First-principles data

PBEsol (partly with r2SCAN force constants) + T-matrix and Boltzmann transport predicts that S on Sb's site in AlSb (F-43m) (charge +1, no free-carrier scattering, 1e20 defects/cm³) (remark: the same calculation in r2SCAN missed its lab check on dopants that give free carriers; the defect's scattering is probably a little low) has a kL (T = 200 K) of 37.5 W/m-K, a kL (T = 400 K) of 19.6 W/m-K and a kL (T = 600 K) of 13.0 W/m-K.
rev-vdW-DF2//r2SCAN+rVV10 gives GaMe3 adsorbed on 4H-SiC(000-1), with one H on each top C atom (molecularly adsorbed at 1.02 per nm²) (remark: not checked against measurements) an adsorption energy (negative if bound) of -0.41 eV.